Calculated properties

ZrB2 (P6/mmm, hexagonal), (10-10) slab, AlB2-type structure, 16.5 Å slab, relaxed in the 1×1 cell, cut between atomic planes 0.91 Å apart, with B outermost on one side and Zr on the other, on the side cut with B outermost, for the Zr atom 1.53 Å below the outermost atom | DFT (r2SCAN) (remark: r2SCAN probably overstates the clean faces' magnetism) | vertical shift from the bulk lattice site (positive towards the vacuum): -0.02 Å | in-plane shift Δr∥ from the bulk lattice site: 0.00 Å | QTAIM atomic charge: 1.63 e | shortest zirconium-boron distance: 2.347 Å
Ir (Fm-3m, cubic), [001] step on the (110) surface, unreconstructed, one layer high, from the vicinal (210) surface with terraces 4.1 Å wide, for the Ir atom with 9 neighbours within 3.25 Å | DFT (PBEsol) | outward displacement from the bulk position normal to the vicinal surface: -0.05 Å | mean signed deviation of bond lengths from their bulk values: -1.1 % | mean energy of the filled d states (EF set to zero): -3.25 eV
Pd2Al3 (P-3m1, trigonal), (10-10) slab, D513 structure, 18.2 Å slab, relaxed in the 1×1 cell, cut between atomic planes 1.22 Å apart, with Al outermost on one side and Pd and Al on the other, on the side cut with Pd and Al outermost, for the Pd atom 1.06 Å below the outermost atom | DFT (r2SCAN) | vertical shift from the bulk lattice site (positive towards the vacuum): -0.01 Å | in-plane shift Δr∥ from the bulk lattice site: 0.03 Å | QTAIM atomic charge: -2.37 e | shortest palladium-aluminum distance: 2.508 Å
Ti (P63/mmc, hexagonal), open [1-100] step on the (0001) surface, unreconstructed, one layer high, from the vicinal (11-29) surface with terraces 6.5 Å wide, mean of two alternating steps, mean over the Ti atoms with 8 neighbours within 3.41 Å | DFT (PBEsol) | outward displacement from the bulk position normal to the vicinal surface: -0.17 Å | mean signed deviation of bond lengths from their bulk values: -1.8 % | mean energy of the filled d states (EF set to zero): -1.04 eV
TaP (I41md, tetragonal), (100) slab, NbAs-type structure, 16.6 Å slab, relaxed in the 1×1 cell, a cut that shares one atomic plane's atoms between the two sides, with Ta and P outermost on both sides, on one of the slab's two faces, for the P atom 1.47 Å below the outermost atom | DFT (r2SCAN) (remark: r2SCAN probably overstates the clean faces' magnetism; the clean faces are a reconstruction, which may need heat to form) | vertical shift from the bulk lattice site (positive towards the vacuum): 0.11 Å | in-plane shift Δr∥ from the bulk lattice site: 0.13 Å | QTAIM atomic charge: -1.10 e | shortest phosphorus-tantalum distance: 2.4 Å
CoSi (P213, cubic), (100) slab, B20 structure, 17.5 Å slab, relaxed in the 1×1 cell, cut between atomic planes 1.28 Å apart, with Co and Si outermost on both sides, for the Si atom 0.60 Å below the outermost atom | DFT (r2SCAN) (remark: r2SCAN probably overstates the clean faces' magnetism) | vertical shift from the bulk lattice site (positive towards the vacuum): 0.21 Å | in-plane shift Δr∥ from the bulk lattice site: 0.07 Å | QTAIM atomic charge: 0.46 e | shortest silicon-cobalt distance: 2.264 Å | local magnetic moment: 0.01 μB
TiN (Fm-3m, cubic), open step edge running parallel to [11-2] on Ti-terminated (111) terraces, unreconstructed, one layer high, from the vicinal (375) surface with terraces 7.4 Å wide, lowest-energy edge termination in PBEsol at midway chemical potentials, whose least coordinated atom is Ti with 3 neighbours, with 1 more N atom per period than the crystal and its terraces would have, for the Ti atom with 5 neighbours within 2.53 Å | DFT (PBEsol) | outward displacement from the bulk position normal to the vicinal surface: -0.07 Å | mean signed deviation of bond lengths from their bulk values: -1.3 % | mean energy of the filled d states (EF set to zero): -3.28 eV
Cu3Sn (Pmmn, orthorhombic), (011) slab, D0a structure, axes b < c < a, 16.0 Å slab, relaxed in the 1×1 cell, cut between atomic planes 0.61 Å apart, with Cu outermost on both sides, for the Cu atom 0.99 Å below the outermost atom | DFT (r2SCAN) | vertical shift from the bulk lattice site (positive towards the vacuum): -0.15 Å | in-plane shift Δr∥ from the bulk lattice site: 0.19 Å | QTAIM atomic charge: -0.11 e | shortest Cu-Cu interatomic distance: 2.504 Å
CdTe (F-43m, cubic), (100) slab, 19.7 Å slab, relaxed in the 1×1 cell, cut between atomic planes 1.64 Å apart, with Te outermost on one side and Cd on the other, on the side cut with Cd outermost, for the Te atom 0.14 Å below the outermost atom | DFT (r2SCAN) (remark: the clean faces are a reconstruction, which may need heat to form; may depend on the slab's thickness) | vertical shift from the bulk lattice site (positive towards the vacuum): 0.32 Å | in-plane shift Δr∥ from the bulk lattice site: 0.03 Å | QTAIM atomic charge: -0.60 e | shortest tellurium-cadmium distance: 2.935 Å | local magnetic moment: 0.00 μB
Bi (R-3m), (11-20) surface, A7 structure, 15.9 Å slab, relaxed in the 1×1 cell, cut between atomic planes 2.27 Å apart, for the outermost Bi atom | DFT (r2SCAN) (remark: may depend on the slab's thickness) | vertical shift from the bulk lattice site (positive towards the vacuum): -0.19 Å | in-plane shift Δr∥ from the bulk lattice site: 0.19 Å | QTAIM atomic charge: -0.02 e | shortest Bi-Bi interatomic distance: 2.937 Å
SrO (Fm-3m, cubic), (111) slab, 17.9 Å slab, relaxed in the 1×1 cell, cut between atomic planes 1.49 Å apart, with Sr outermost on one side and O on the other, on the side cut with Sr outermost, for the outermost Sr atom | DFT (r2SCAN) (remark: may depend on the slab's thickness) | vertical shift from the bulk lattice site (positive towards the vacuum): 0.05 Å | in-plane shift Δr∥ from the bulk lattice site: 0.00 Å | QTAIM atomic charge: 0.87 e | shortest strontium-oxygen distance: 2.542 Å | local magnetic moment: 0.10 μB